Calculated properties

D022 Al3Hf, D022 structure | r2SCAN + Boltzmann transport (remark: this method missed its lab check) | a-axis electron mean free path at 295 K, ρλ/ρph 16.3 nm | λc at 295 K, electron mean free path from (ρλ)_c/ρph,c 16.2 nm | λe along a (current-weighted, T = 295 K) 17.5 nm | current-weighted electron MFP along c at 295 K 16.9 nm
Li5Ni3N3 (P-62m) | RPBE + Boltzmann transport (remark: the same calculation in r2SCAN missed its lab check) | a-axis electron mean free path at 295 K, ρλ/ρph 37.5 nm | λc at 295 K, electron mean free path from (ρλ)_c/ρph,c 40.5 nm | λe along a (current-weighted, T = 295 K) 41.5 nm | current-weighted electron MFP along c at 295 K 41.1 nm
AuAl (P2_1/m) | r2SCAN + SOC + Boltzmann transport (remark: the same calculation in r2SCAN missed its lab check) | mean free path λ = ρλ/ρph at 295 K, xx component along a 9.50 nm | λyy (ρλ/ρph) at 295 K, along b 9.28 nm | λzz at 295 K from ρλ/ρph 10.9 nm | current-weighted electronic mean free path along a (xx) at T = 295 K 9.95 nm | ⟨λ⟩_yy at 295 K, current-weighted, along the b axis 10.7 nm | current-weighted electron mean free path at 295 K, zz 12.2 nm
CaCu5 (P6/mmm) | r2SCAN + Boltzmann transport (remark: this method missed its lab check) | a-axis electron mean free path at 295 K, ρλ/ρph 17.1 nm | λc at 295 K, electron mean free path from (ρλ)_c/ρph,c 17.5 nm | λe along a (current-weighted, T = 295 K) 19.3 nm | current-weighted electron MFP along c at 295 K 17.8 nm